orthorhombic BaSiN2 (010)/rhombohedral MgTiO3 (01-12) stack by r2SCAN+rVV10 => work of separation 0.649 J/m², shortest distance across 2.22 Å, interface dipole -1.90 eV